When aqueous-phase scission of the silicon–nitrogen bond in Si(CH<sub>3</sub>)(NH<sub>2</sub>)<sub>2</sub>-NHSiH<sub>3</sub> (a molecular model for SiCN) by the H<sub>2</sub>F<sub>3</sub>⁻ ion (with 3 extra explicit water molecules and 1 M etchant, via an associative route) is calculated with r²SCAN-D4/SMD//B3LYP-D4 (remark: this method missed its lab check; the change with temperature is unreliable; probably overstates the barrier, as another protonated group would leave first; ωB97M-V's Si-N barriers are far below those from measured etch rates), the log10 of the reaction rate per bond in 1/s from the Eyring equation at 80 °C with 1 M etchant is 7.1.
We ran RPBE//r²SCAN+rVV10 on the etch step *NH2 + *NH → *N + NH3(g) (NH3 forming from NH2 and a neighbouring NH; once the site has reacted with 3 HF) on (100)-oriented ZrN with a clean surface (cell area 1.36 nm²) (remark: not checked against measurements; a better way to the gas may need less; its electronic state is in doubt) and found that its desorption energy of the gaseous reaction product is 0.95 eV.
We ran RPBE on rescaled r²SCAN geometries on an isolated 1.09 nm thick (111) slab of Nb<sub>3</sub>Al (space group Pm-3n, cubic) (15 atomic layers, Al-terminated on both sides, T = 300 K, transport along [1-21]) (remark: not checked against measurements) and found that its ballistic conductance per unit width at E − E<sub>F</sub> = -0.2 eV is 3.75 G₀/nm, its ballistic conductance per unit width at E − E<sub>F</sub> = -0.1 eV is 3.48 G₀/nm, its ballistic conductance per unit width at E − E<sub>F</sub> = +0.1 eV is 2.86 G₀/nm and its ballistic conductance per unit width at E − E<sub>F</sub> = +0.2 eV is 2.68 G₀/nm.
We ran DD-r²SCAN on the Sn<sub>Hf</sub>-C<sub>O</sub> complex in m-HfO<sub>2</sub> (O site with 3 Hf ligands, mean bond length 2.08 Å, net spin moment 2 μB when the charge is 0 and 1 μB when it is -1, metastable geometry at charge -1) (remark: one charge is never the lowest (negative U); the spin is unsure; the host also self-traps holes; such values missed their lab check) and found that its free-to-bound emission linewidth at 0 K (hole capture in charge state -1) is 0.51 eV.
We ran transition-state theory with Eckart tunneling on ωB97M-V//ωB97X-D3(BJ) on the gas-phase reaction Zr(NH<sub>2</sub>)Cl<sub>3</sub> + NH<sub>3</sub> → Zr(NH<sub>2</sub>)<sub>2</sub>Cl<sub>2</sub> + HCl (remark: this method missed its lab check on rates; a lower saddle may exist) and found that its log₁₀ reaction probability per collision (100 °C, high-pressure limit) is -15.8, its log₁₀ reaction probability per collision (200 °C, high-pressure limit) is -13.5, its log₁₀ reaction probability per collision (300 °C, high-pressure limit) is -11.9 and its log₁₀ reaction probability per collision (400 °C, high-pressure limit) is -10.7.
When the second intermediate in the aqueous cleavage of the Ta-O bond of TaO(OH)2-OTaO(OH)2 (a cluster model of Ta2O5) by HO2⁻ (keeping its O-O bond) (3 further explicit waters, etchant at 1 mol/L, a path on which the metal first binds the new group; at this point: with the bond whole and a new group other than water on the metal) is calculated with ωB97M-V/SMD//B3LYP-D4, the Wiberg bond index of the Ta–O bond to the leaving group is 0.69.
We ran HSE06 on Co<sub>i</sub> in hexagonal La<sub>2</sub>O<sub>3</sub> (lowest-energy state along the hop path) (remark: the supercell may bias an open shell's anisotropy; not checked against measurements) and found that its algebraically smallest eigenvalue of P<sub>ij</sub>, the elastic dipole tensor, in the +1 charge state with E<sub>F</sub> at the valence-band edge (positive if the crystal expands) is 0.0 eV, its elastic dipole tensor, middle principal component, q = +1, E<sub>F</sub> at VBM, positive if the defect expands the lattice is 0.0 eV and its highest elastic dipole principal value for the defect with charge +1, Fermi level at the top of the valence band (expansion positive) is 7.8 eV.
We ran rev-vdW-DF2 on the band of the rock of CH2 bonded to C and N (mixed with the rock of CH3 bonded to C; one mode per cell) at the reacting site after the step Ge-H* + Hf(NEtMe)4 → Ge-NEtMe* + HfH(NEtMe)3 on Ge(100)-(2×1) with the dangling bond of each dimer atom saturated by H (simulation cell of 1.3 nm²) (remark: the product may have lower forms) and found that its harmonic frequency is 778 cm⁻¹.
We ran PBEsol on HSE06 geometries on the Fe<sub>Ga</sub>-As<sub>N</sub> complex in hexagonal GaN (charge -1, spin 2, about C1 symmetry, nucleus: Ga with 4 N at 1.90 to 1.96 Å, 3.23 Å from the atom with the most spin) (remark: the isotropic part lacks core polarization) and found that its Fermi contact term for ⁶⁹Ga is 15.6 MHz and its Ga-69 dipolar hyperfine constant A<sub>dip</sub> (A∥ = A<sub>iso</sub> + 2A_dip) is 0.94 MHz.
We ran r²SCAN on an added carbon atom in amorphous Ti<sub>42</sub>C<sub>17</sub>N<sub>41</sub> (one simulation cell, top saddle of the lowest-energy percolating diffusion path, with N at 1.37 Å and Ti at 2.12, 2.16, 2.68 Å, ZPE neglected) (remark: not checked against measurements; a most stable site has a host atom moved to another place, and a lower one may have been missed; one hop may have a higher saddle; an unconverged hop may be higher; exchange with the host's own atoms wasn't searched, and may be easier; for H in metallic glasses such barriers are mostly above the measured ones; a learned potential made the glass) and found that its diffusion barrier is 2.71 eV.
We ran r²SCAN on W substituting for Si at the (113) twin boundary in C54 TiSi<sub>2</sub> (1.4 solute atoms per nm², with a the shortest axis and c the longest) (remark: not checked against measurements) and found that its E<sub>seg</sub> (best site, relative to the matching site in bulk TiSi<sub>2</sub>, negative if bound) is -1.81 eV.
When vanadium incorporated on the lead sublattice in orthorhombic PbZrO<sub>3</sub> (Wyckoff 4h site, 8 O neighbours at 2.73 Å on average, chemical potentials of the pure elements) is calculated with r²SCAN with HSE06 band edges (remark: not checked against measurements), the formation energy with the Fermi level at midgap is -1.46 eV and the lowest-formation-energy charge state at midgap is 2 e.